compound & space group & case & theory & remark & result \\
\hline
Y$_{2}$TaNbO$_{8}$ & C2, no. 5 & -1.5% strain applied along the [010] axis & r2SCAN & - & E$_{strain}$ 1.841 meV atom⁻¹; uniaxial stress (+ tensile, − compressive) -3.072 GPa \\
Al$_{4}$AsPSb$_{2}$ & Pmm2, no. 25 & ordering with Pm symmetry, 62% of pairs unlike & PET-OMat-S (machine-learned potential) & - & energy per atom referenced to the Pm-ordered phase with 46% unlike pairs 16.29 meV atom⁻¹ \\
NbWS$_{3}$Te & P3m1, no. 156 & (0001) in-plane biaxial strain of +0.8% & PBE+D3(BJ) & - & near-Fermi-level density of states (DOS, window half-width ≈ 0.2 eV) 0.471 states/eV per atom; E$_{strain}$ 1.655 meV atom⁻¹; mean in-plane normal stress in the tension-positive convention 1.828 GPa \\
YNiGa$_{3}$Ge & I4mm, no. 107 & - & PBE & - & formation energy from the elements -0.51 eV atom⁻¹ \\
VSnPtSe6 & P3m1 & +2% biaxial strain in the (0001) plane & LDA & - & near-Fermi-level density of states (DOS, window half-width ≈ 0.2 eV) 0.434 states/eV per atom; electron spin polarization in an energy window around E$_{F}$ 71.50 %; largest local spin magnetic moment μ$_{spin}$ 1.389 μB \\
LiBeAs & P4/nmm, no. 129 & (110) in-plane biaxial strain of +1.5% & PBE & - & E$_{strain}$ 1.290 meV atom⁻¹; mean in-plane normal stress in the tension-positive convention 0.960 GPa \\
ScGaGeSiO7 & P1 & -3% biaxial strain in the (001) plane, other dimensions held & HSE06 & - & theoretical min. direct gap 6.229 eV \\
PdNi & P-6m2 & no spin & PBE & doubtful & near-Fermi-level density of states (DOS, window half-width ≈ 0.4 eV) 2.147 states/eV per atom \\